Simulation summary

According to LAK, ordered Sn0.5Ge0.5 (P6_3/mmc) (remark: doubtful: it includes the strain energy of another functional's geometry) has an energy relative to the I-4m2 structure of 20.55 meV/atom.

According to DFT (PBE), SiPb (P63mc) has an energy relative to the I-4m2 structure of -95.62 meV/atom.